Computed values

rearranged form of bare monoclinic HfO2(001), then modified (added HCl: 0.9 per nm²), recoil ejection of HfCl from the surface, kick along the outward normal to the group HfCl as a whole with ligands that it shared with its neighbours, which has 5 Hf-O and 1 Cl-Hf bonds to the surface and whose Hf lies 1.97 Å below the highest atom, 1.06 nm² cell at 0 K, one trajectory after a recoil of 18.75 eV
functional: r2SCAN molecular dynamics
gain in potential energy (at 13.3 fs): 1.52 eV
gain in potential energy (at 26.8 fs): 3.33 eV
gain in potential energy (at 40.3 fs): 4.79 eV
gain in potential energy (at 55.3 fs): 6.18 eV
gain in potential energy (at 71.8 fs): 7.14 eV
gain in potential energy (at 91.3 fs): 8.83 eV

a-SiO2 bearing 4.1 Si–CH3 groups per nm², recoil ejection of Si(CH3) from the surface, 30.63 eV center-of-mass recoil of Si(CH3) along the outward normal, with its Si atom 2.25 Å below the highest atom and 3 Si-O bonds to the substrate, cell area 1.45 nm², T = 0 K, one trajectory
functional: r2SCAN molecular dynamics
remark: a learned potential made the glass
gain in potential energy (at 4.61 fs): 2.08 eV
gain in potential energy (at 9.22 fs): 5.33 eV
gain in potential energy (at 13.86 fs): 8.35 eV
gain in potential energy (at 19.49 fs): 11.00 eV
gain in potential energy (at 25.76 fs): 13.17 eV
gain in potential energy (at 33.51 fs): 15.15 eV

F-bearing amorphous Al2O3, rearranged, recoil ejection of F from the surface, 9.44 eV F recoil perpendicular to and away from the surface, site 1.58 Å below the outermost atom, 2 F–Al surface bonds, cell area 1.11 nm², 0 K, one run
functional: r2SCAN molecular dynamics
remark: a learned potential made the glass
gain in potential energy (at 60.2 fs): 7.52 eV

initially bare Cu(111), then modified (added O: 1.5 per nm²), recoil ejection of CuO from the surface, kick along the outward normal to the group CuO as a whole with ligands that it shared with its neighbours, which has 9 Cu-Cu and 2 O-Cu bonds to the surface and whose Cu lies 1.09 Å below the highest atom, 0.66 nm² cell at 0 K, one trajectory after a recoil of 7.744 eV
functional: r2SCAN molecular dynamics
gain in potential energy (at 13.43 fs): 0.92 eV
gain in potential energy (at 26.17 fs): 1.79 eV
gain in potential energy (at 41.91 fs): 2.35 eV
gain in potential energy (at 61.77 fs): 3.28 eV
gain in potential energy (at 81.8 fs): 3.96 eV
gain in potential energy (at 100.89 fs): 4.62 eV